Calculations on the (010) surface plane of orthorhombic Be2 Po1 Te1 (space group Pmc2₁, orthorhombic) with band alignment in G0W0 (on r2SCAN's bands) yield an ionisation energy by G0W0 of 5.85 eV and an electron affinity by G0W0 at the most stable face of 3.02 eV.
With r2SCAN, we obtain for a neutral N vacancy in tetragonal Be4 K1 La1 N4 (space group P4/nbm, tetragonal) a change of the net moment by a vacancy of 0.00 μB.